At the DD-r²SCANH level, a neutral S-on-Se antisite (site 2 of 2) in CdZn7S6Se2 (P3m1) (48-atom cell) shows a calculated width of the largest electronic gap close to E$_{F}$ of 3.043 eV and a calculated ε(lowest unoccupied) − ε(highest occupied) of 3.043 eV. At the HSE06 hybrid DFT level, Li substituting for Zn (site 1 of 2) in MgHgZn2Te4 (I-4) (1 in 8) shows a calculated width of the largest electronic gap close to E$_{F}$ of 1.784 eV and a calculated ε(lowest unoccupied) − ε(highest occupied) of 0.000 eV.